Relaxed structures from a DFT study of the aqueous cleavage of the Si-O bond of Si(OH)3-OH by H3PO4; 4 further explicit waters

They can include metastable forms and fragments. Learned potentials proposed many of the starting structures.

The reactants' complex (15 H, 12 O, 1 P and 1 Si atoms, singlet), relaxed in B3LYP-D4 in a continuum of water:
29
pbc="F F F"
O -1.022 -3.009 2.088
Si -0.969 -1.665 1.163
O -2.394 -0.881 1.237
O -0.556 -2.077 -0.366
O 0.18 -0.678 1.813
O 0.559 1.609 0.542
P 0.661 1.454 -1.026
O 2.16 1.28 -1.425
O 0.329 2.873 -1.584
O -0.223 0.356 -1.532
O -2.826 0.823 -0.866
O 2.708 -1.589 1.72
O -2.138 3.498 -1.15
O 3.141 -1.037 -0.961
H -1.618 -3.731 1.843
H -2.634 -0.257 0.506
H -0.37 -1.292 -0.938
H 1.11 -1.028 1.846
H 0.41 0.759 1.057
H 2.552 0.345 -1.249
H -1.949 0.61 -1.271
H -2.533 2.608 -0.985
H -3.493 0.502 -1.493
H -0.635 3.175 -1.413
H 3.336 -1.121 2.296
H 2.803 -2.527 1.953
H -2.252 3.99 -0.321
H 2.993 -1.274 -0.014
H 2.67 -1.715 -1.471

The products' complex (15 H, 12 O, 1 P and 1 Si atoms, singlet), relaxed in B3LYP-D4 in a continuum of water:
29
pbc="F F F"
O 1.001 1.044 1.794
Si 0.729 -0.562 1.753
O 1.868 -1.318 0.899
O 0.75 -1.293 3.208
O 2.443 -0.263 -1.496
O -2.726 0.833 1.274
P -1.976 -0.078 0.379
O -1.359 0.711 -0.828
O -0.777 -0.814 1.095
O -2.873 -1.237 -0.161
O -1.031 2.528 2.624
O 0.005 -0.711 -2.52
O -1.55 -2.826 -1.694
O 2.174 2.202 -0.459
H -2.398 -1.908 -0.777
H 2.127 -0.98 -0.001
H 0.071 -1.073 3.863
H 3.293 -0.434 -1.931
H 0.955 -0.595 -2.253
H 0.278 1.657 2.128
H -0.835 0.173 -1.514
H -1.037 3.41 2.221
H 2.439 0.698 -1.233
H -0.056 -0.427 -3.446
H 1.729 1.878 0.358
H -0.927 -2.175 -2.098
H -2.064 -3.189 -2.432
H -1.752 2.029 2.168
H 1.5 2.723 -0.922

An intermediate (15 H, 12 O, 1 P and 1 Si atoms, singlet), relaxed in B3LYP-D4 in a continuum of water:
29
pbc="F F F"
O -0.252 -0.544 -2.375
Si -0.982 0.262 -1.085
O -2.516 0.463 -1.868
O -1.734 -0.595 0.169
O -0.679 1.916 -0.918
O 3.007 0.469 -0.591
P 1.804 0.655 0.406
O 1.473 2.205 0.477
O 2.243 0.161 1.75
O 0.566 -0.039 -0.164
O 0.49 -1.036 3.126
O 2.237 0.281 -3.059
O -1.496 0.54 2.693
O -0.426 -2.688 1.385
H -0.846 -0.68 -3.128
H -2.508 0.942 -2.709
H -2.68 -0.733 0.006
H -1.385 2.505 -1.219
H 2.753 0.422 -1.578
H 0.636 2.38 -0.049
H 0.172 -1.79 2.505
H 1.253 -0.563 2.608
H -0.286 -0.366 3.082
H -1.213 1.462 2.587
H 2.712 -0.422 -3.529
H 1.325 -0.075 -2.899
H -1.645 0.207 1.775
H -1.076 -3.328 1.714
H -0.947 -2.01 0.887

An intermediate (15 H, 12 O, 1 P and 1 Si atoms, singlet), relaxed in B3LYP-D4 in a continuum of water:
29
pbc="F F F"
O 1.266 -2.553 -1.186
Si 0.272 -1.392 -1.888
O 0.873 0.174 -1.994
O 0.66 -1.89 -3.474
O -1.365 -1.62 -2.047
O 1.126 0.193 1.89
P 0.428 -1.097 1.368
O 1.445 -2.285 1.34
O -0.14 -0.877 -0.021
O -0.631 -1.485 2.424
O -0.446 3.475 0.311
O -2.421 0.25 2.781
O 1.719 1.766 -0.03
O -2.1 1.257 0.313
H 1.72 -3.136 -1.812
H 1.26 0.367 -2.862
H 0.052 -1.593 -4.165
H -1.889 -1.415 -1.26
H 1.441 0.842 1.156
H 1.551 -2.587 0.377
H -2.176 0.904 3.455
H 0.4 2.982 0.211
H -0.387 3.899 1.181
H -2.368 0.729 1.905
H -1.367 -0.765 2.628
H 2.648 2.011 -0.159
H 1.457 1.202 -0.812
H -1.469 0.563 0.039
H -1.558 2.083 0.33

An intermediate (15 H, 12 O, 1 P and 1 Si atoms, singlet), relaxed in B3LYP-D4 in a continuum of water:
29
pbc="F F F"
O 0.351 0.711 -1.415
Si 0.485 0.916 0.214
O 1.96 0.594 0.917
O -0.595 1.853 1.033
O 1.309 2.736 -0.275
O -0.24 -2.064 2.731
P -1.109 -1.221 1.732
O -1.975 -2.342 1.063
O -1.904 -0.132 2.376
O -0.156 -0.649 0.64
O -3.156 -1.56 -1.089
O 1.56 2.632 -2.927
O 2.045 -0.944 3.181
O -0.78 -1.546 -2.467
H -0.039 -0.137 -1.737
H 2.604 1.315 0.878
H -1.213 1.33 1.596
H 1.492 2.868 -1.248
H 0.76 3.482 0.016
H -2.506 -2.047 0.241
H -0.301 -2.362 -2.248
H -3.789 -2.197 -1.456
H 0.653 -1.632 2.979
H 1.13 1.777 -2.697
H 2.445 2.398 -3.247
H 2.042 -0.358 3.954
H 2.092 -0.343 2.396
H -2.381 -1.569 -1.701
H -0.782 -1.509 -3.437

An intermediate (15 H, 12 O, 1 P and 1 Si atoms, singlet), relaxed in B3LYP-D4 in a continuum of water:
29
pbc="F F F"
O 0.705 -0.686 2.409
Si 1.109 0.449 1.269
O 2.667 0.853 0.862
O 1.458 -1.06 0.067
O 0.806 1.779 2.323
O -2.393 1.909 0.279
P -1.512 0.791 -0.354
O -1.573 0.828 -1.839
O -0.056 0.98 0.172
O -2.058 -0.551 0.273
O -1.722 2.563 2.645
O -0.38 -1.235 -3.114
O -0.655 -2.53 -0.755
O 2.173 -0.523 -2.407
H -1.617 -1.382 -0.082
H 2.948 1.706 1.225
H 0.708 -1.681 -0.125
H 1.266 1.731 3.173
H 1.301 -0.75 -2.813
H 0.853 -1.615 2.185
H -0.879 -0.455 -2.757
H -2.141 2.003 3.317
H -0.765 2.275 2.616
H -0.74 -1.416 -3.995
H 1.809 -0.8 -0.841
H -0.603 -2.294 -1.716
H -0.83 -3.481 -0.693
H -2.175 2.168 1.256
H 2.296 0.423 -2.583
